{"compound": "ordered Ta0.5Nb0.5N", "space_group": "P-6m2", "system": "(11-20)-oriented surface, t_film = 7.4 Å", "method": "DFT-PBE", "work function [eV]": 4.01}
{"compound": "SrHfC3N6", "space_group": "R3", "system": "Ca-for-Sr substitution, on 1 of 4 sublattice sites", "method": "DFT-PBEsol", "calculated widest gap near the Fermi level [eV]": 3.518, "calculated gap between filled and empty levels [eV]": 3.518}
{"compound": "ordered Hf0.5Ti0.5N", "space_group": "P4/mmm", "system": "(110)-oriented surface, t_film = 4.4 Å", "method": "DFT-PBE", "surface energy [J/m²]": 1.43}
{"compound": "Hf2ZrMoC4", "space_group": "C2/m", "system": "(010)-oriented surface, t_film = 6.5 Å", "method": "DFT-PBE", "work function [eV]": 3.64}
{"compound": "IrPt3", "space_group": "Pm-3m", "method": "DFT-PBEsol", "remark": "doubtful: it includes the strain energy of another functional's geometry", "energy of mixing from Pt and Ir in the Fm-3m structure [meV/atom]": 84.81}
{"compound": "Li4Ti2SiGeO10", "space_group": "P-4m2", "method": "PBE+U", "remark": "doubtful: the cell and its end members may not have kept one structure", "energy of mixing from Li2TiGeO5 and Li2TiSiO5 in the P4/nmm structure [meV/atom]": 2.087}
{"compound": "delta-GaSe", "space_group": "P63mc", "system": "2D sheet, thickness of 4 layers", "method": "DFT (LDA)", "hole mass (harmonic mean over directions) [m_e]": 1.778}
{"compound": "ordered Sn0.5Si0.5O2", "space_group": "C2221", "method": "DFT-PBEsol", "volume [Å³ per atom]": 16.2}